DFT results

Crystal & System & Method & Remark & Molecular ΔE_ads (negative for binding) [eV] \\
\hline
NH2/NH-terminated amorphous Si3N4 (4.3 NH2/nm², 4.3 NH/nm²) & Mo(C6H6)2 adsorbed on a full inhibitor layer of acetylacetone (enol) (bound by Hacac + NH2* → C5H7O2* + NH3; 3.4 per nm²), lateral cell area: 1.16 nm² & rev-vdW-DF2//r2SCAN+rVV10 & not checked against measurements; a structure isn't fully relaxed; one patch of a glass that a learned potential made; the slab has a lower form & -0.55 \\
low-cristobalite SiO2(101) carrying 4.9 surface-bound Cl per nm² & bis(ethylbenzene)molybdenum adsorbed, lateral cell area: 1.63 nm² & optB88-vdW//r2SCAN+rVV10 & not checked against measurements & -0.88 \\